With HISS+SOC, we obtain for the (0001) face of InCa3N3 (P63/m) (d_slab = 5.0 Å) a calculated smallest direct gap of 2.395 eV.